Task: estimate the r2SCAN ΔSCF on r2SCAN+rVV10 geometries result for a surface Hf atom (bonded to 7 O; 1.9 Å below the surface's top heavy atom; one of 3 alike) of hydroxylated m-HfO$_2$($\bar{1}$11) slab with 2.3 singly coordinated and 2.3 bridge-bonded OH groups per nm² of surface (remark: its lab check passed, but had no case like this; its calibration, in a metal, may not carry over; less sure for a transition metal in a compound).
Answer: Hf 4f7/2 BE (vs. E$_{vac}$, one-point calibration to experiment) 21.28 eV